Formula, Space group, Case, Theory, Remark, Result, measured
InGaO3, Cmc21, +1.5% uniaxial strain along [100], MS-B86bl, -, calculated smallest direct gap 1.963 eV, "unstrained InGaO3 (β-Ga2O3 type, C2/m): band gap = 3.3 eV (approximate)"
ZnGa2SiN4, I-42m, -, PBEsol, -, lowest optical-branch frequency at the BZ center (negative for an imaginary mode) 181.1 1/cm; direction-averaged lattice contribution to the thermal conductivity at 300 K 71.03 W/m·K; 300 K lattice thermal conductivity (LTC) transverse to the c axis 71.62 W/m·K; lattice thermal conductivity parallel to c (300 K) 69.86 W/m·K; directionally averaged lattice thermal conductivity at 300 K without isotope scattering 76.69 W/m·K, -
MgAl2SnO6, R3, +1.5% biaxial (0001) strain at constant perpendicular cell length, r2SCAN, -, lowest optical-branch frequency at the BZ center (negative for an imaginary mode) 216.5 1/cm; average electronic part of the relative permittivity 3.442; long-wavelength index of refraction (isotropic average) 1.855; double refraction (ne − no) -0.045, -
ZnScInSSe3, P1, -, PBEsol, -, formation energy from the elements -0.88 eV per atom, -
Ga5PAs3Sb, Imm2, at the lattice parameters of Al5PAs3Sb, HSE06, -, calculated energy gap 1.10 eV, -
Sc3In2GaN6, P3m1, -, optPBE-vdW, -, θD from elastic constants 431.4 K, -
BeTe, F-43m, +2.25% shear strain between [110] and [001], HSE06, -, calculated energy gap 2.57 eV, unstrained BeTe (F-43m): band gap = 2.8 eV (indirect)
YGaF6, R-3, at the lattice parameters of InGaF6, HSE06+BSE, -, binding energy of the first direct exciton 1.951 eV; photon energy of the first optically allowed exciton resonance 7.884 eV; index of refraction at 589 nm (excitons included) 1.568, -
Ag2CdSiTe4, I-42m, -, HSE06, -, formation energy from the elements -0.28 eV per atom, -
Ca4Cl3FAt4, I-42m, -, SCAN+rVV10, -, atomic volume 29.8 Å^3/atom, -
Na2AsPS4, P1, +1% uniaxial strain along [001], optB86b-vdW, -, atomic volume 22.6 Å^3/atom, -
TaWMo2S8, P3m1, +1.5% biaxial strain in the (0001) plane, r2SCAN+D3(BJ), without LO-TO splitting, maximum zone-center phonon frequency (no LO-TO splitting) 456 1/cm, -
MgMn3AuSn, R3m, -, N12, not the ground state; doubtful, atomic volume 14.6 Å^3/atom, -
SnSi3, P-6m2, -, LDA, -, density of states within about 0.2 eV of the Fermi energy 0.125 states/eV per atom, -
Ag2SI4, I4/m, -, optB88-vdW, -, bulk elastic modulus 17 GPa, -
Cd3Zn3S2Se4, P3m1, +0.8% uniaxial strain along [1-100], HSE06, -, lattice parameter a 4.134 Å; c lattice constant 20.35 Å; density 5.066 g cm⁻³; avg. NN distance rNN 2.482 Å; distance from cadmium to the closest atom in its first coordination shell 2.534 Å; maximum distance from Cd to its first-shell neighbors 2.657 Å, -